Calculations on a neutral vanadium-on-titanium antisite defect in V₄NbTi (F4̄3m, cubic) (24-atom supercell) with r2SCAN meta-GGA yield an electronic DOS in a window of about ±0.4 eV centered on the Fermi energy of 1.607 states/eV per atom. Calculations on HfCu₂Se₂S (P2₁/m, monoclinic) with B1WC yield a calculated energy band gap of 1.28 eV. Calculations on a gallium dopant on a molybdenum site (Ga_{Mo}) (site 2 of 3) in VMo₃Se₃Te₅ (P3m1, trigonal) (sublattice concentration 1/9) with optB88-vdW (remark: doubtful: it includes the strain energy of another functional's geometry) yield a substitution energy of 2.31 eV. With r2SCAN meta-GGA, we obtain for the (112̄0) facet of ordered Cd₀.₄Zn₀.₆Se (R3m, rhombohedral) (8.2 Å slab) a calculated direct band gap of 2.089 eV.